First-principles data

Q: What does AFQMC on cohesion (against r²SCAN+rVV10) give for anti-K2NiF4-type K4OBr2?
A: The AFQMC correction to the cohesive energy is -0.07 eV per atom.

Q: What does r2SCAN give for Mn2SiB2 (space group #65)?
A: The enthalpy of formation is -0.30 eV per atom.

Task: estimate the r2SCAN result for low-temperature Mn4Al11 (012).
Answer: work function Φ 4.22 eV

Q: What does G₀W₀@r²SCAN, before the exciton give for Li3SbO4 (space group #13)?
A: The calculated G0W0 band gap without excitonic effects is 6.24 eV.

Task: estimate the r²SCAN+rVV10 result for (SeOF3)(PF6) (space group #62).
Answer: enthalpy of formation -2.05 eV per atom

Task: estimate the r2SCAN result for a (211) slab of Th3Si2 (thorium silicide) (space group #127).
Answer: surface energy 1.36 J m⁻²

Task: estimate the r²SCANh result for Sr2FeAlO6 (strontium iron aluminum oxide) (space group #123).
Answer: calculated band gap Eg 0.00 eV

Task: estimate the r²SCAN+U result for monoclinic double perovskite Sr2MnTeO6.
Answer: volumetric mass density 5.78 g/cm^3 and energy above the lowest-energy combination of other phases -39 meV/atom